First-principles data

Within MACE-MPA-0 (machine-learned potential), CaGaNO in Pca2₁ is found to have an incompressibility of 101 GPa.
Sb₃AsSeS₂ in Cm was studied in optB88-vdW, where its ΔHf equals -0.1 eV atom⁻¹.
LaMnSb2 in P4/nmm was studied in PBEsol+SOC, where its electronic DOS in a window of about ±0.2 eV centered on the Fermi energy equals 0.871 states/eV per atom, its maximum atom-resolved spin moment equals 3.592 Bohr magnetons and its maximum absolute local orbital moment equals 0.052 Bohr magnetons.
PbZrSe3 in Pnma was studied in r2SCAN, where its hole eff. mass (directional harmonic avg.) equals 0.784 m₀.
Mg₆OsS₆O₂ in I4/mmm was studied in r2SCAN+rVV10, where its maximum atom-resolved spin moment equals 1.522 Bohr magnetons.
Within r2SCAN, CoGaGe in P4/nmm is found to have a volume per atom of 14 Å³ per atom.
Within HSE06+D3(BJ), Si₂H₂Cl₄ in P2₁/c is found to have a theoretical direct band gap of 5.785 eV.
Within SCAN0, Be₄ZnTe₅ in I4̄m2 is found to have a theoretical band gap of 3.4 eV.
SrRhO6Br in P312 was studied in HSE06, where its theoretical direct band gap equals 2.918 eV and its hole eff. mass (directional harmonic avg.) equals 3.060 m₀.
Fe₂Si in P3̄m1 (+1% biaxial strain in the (0001) plane, other dimensions held) was studied in PBEsol, where its magnetization M equals 0.7 μ_B/atom.
Within HSE06, SrNiPt3S5O3 in Cm is found to have a magnetization M of 0.2 μ_B/atom.
Within PBEsol, CoNiAl₃ in Imm2 (+1% biaxial strain in the (100) plane, other dimensions held) is found to have an electronic DOS in a window of about ±0.2 eV centered on the Fermi energy of 0.614 states/eV per atom, a strain energy of 2.469 meV atom⁻¹ and an average in-plane normal stress (+ tensile, − compressive) of 3.107 GPa.
A 2D slab of Bi₂O₂ClBr (-2% biaxial strain in its plane) was studied in SevenNet-l3i5+D3(BJ) (machine-learned potential) (remark: without LO-TO splitting), where its ω_max(Γ) equals 550 1/cm.
Within PET-OMat-S (machine-learned potential), MoNi₈ in I4/mmm is found to have an arithmetic mean of the Voigt and Reuss shear moduli of 93.04 GPa, a Young's modulus E in the Hill approximation of 243.2 GPa, an elastic tensor component C11 of 364.4 GPa, an elastic tensor component C12 of 93.50 GPa, an elastic tensor component C13 of 172.8 GPa and an elastic tensor component C33 of 283.9 GPa.
TaMnRhPt in Pmmm (spins up-up-down) was studied in PBEsol+SOC, where its maximum atom-resolved spin moment equals 2.260 Bohr magnetons and its maximum absolute local orbital moment equals 0.027 Bohr magnetons.
MoS₂ in P6̄m2 was studied in PBEsol+DMFT, where its largest long-lived d-shell local moment in the paramagnetic state equals 0.017 Bohr magnetons and its maximum instantaneous local moment of a d shell equals 1.725 Bohr magnetons.
Mg₅Se₄Te in I4/m was studied in LDA, where its volume per atom equals 21 Å³ per atom.
NiGa₂P₃ in Cm was studied in LDA, where its ΔHf equals -0.2 eV atom⁻¹.
Within r2SCAN, Sr4MgZn3 in I4/mmm is found to have a volume per atom of 31 Å³ per atom.
Within r2SCAN, Hf₄FeIr₃ in I4/mmm (remark: doubtful; without LO-TO splitting) is found to have an ω_max(Γ) of 190 1/cm.
ZnWO₄ in P2/c was studied in r2SCAN, where its conduction-band effective mass equals 1.42 m₀.
Within MS1, Al₂BiSbO₈ in Immm is found to have a volume per atom of 11 Å³ per atom.
Within HSE12, ScO₂ in C2/m (+2.4% biaxial strain in the (001) plane) is found to have a conduction-band effective mass of 1.48 m₀.
Na2Ta2Se3S in P3m1 (+1% biaxial strain in the (0001) plane) was studied in MGGAC, where its conduction-band effective mass equals 0.54 m₀.
C₇H₅Br₂NO₂ in P1̄ (-2% uniaxial strain along [001]) was studied in r2SCAN+rVV10, where its theoretical direct band gap equals 2.934 eV.
Within PBEsol, CoPt₃Ni₄ in Imm2 is found to have a lattice parameter a of 3.589 Å, a unit cell dimension b of 3.709 Å, a cell length c of 14.77 Å, a density ρ of 14.85 g cm⁻³, an avg. NN distance rNN of 2.531 Å and a shortest Pt–neighbor distance in the first coordination shell of 2.521 Å.
Within PBEsol, Fe₅CoNi in Cm (-4.5% biaxial strain in the (100) plane) is found to have a volume per atom of 11 Å³ per atom.
Within r2SCAN, Sc3Pd2Ga4 in P-6 is found to have a ΔHf of -0.8 eV atom⁻¹.
CsGaCl₃ in Fm3̄m was studied in SevenNet-0 (machine-learned potential), where its softest optical mode frequency at q = 0 (negative if unstable) equals 32.68 1/cm.
Within PET-OMat-S (machine-learned potential), Nb₄O₅ in P4₂/nmc (-1.6% biaxial strain in the (110) plane) is found to have a strain energy of 6.985 meV atom⁻¹ and an average in-plane normal stress (+ tensile, − compressive) of -5.534 GPa.
Cd₅S₄Se in R3m (-1% biaxial strain in the (0001) plane) was studied in r2SCAN, where its lattice parameter a equals 4.153 Å, its cell length c equals 51.89 Å, its density ρ equals 4.945 g cm⁻³, its avg. NN distance rNN equals 2.550 Å, its shortest S–neighbor distance in the first coordination shell equals 2.536 Å and its longest S–X distance (X = first-shell neighbor) equals 2.547 Å.
Within LC-ωPBE, KGdSSe in R3m (on the lattice of KLaSSe) is found to have a maximum atom-resolved spin moment of 6.827 Bohr magnetons.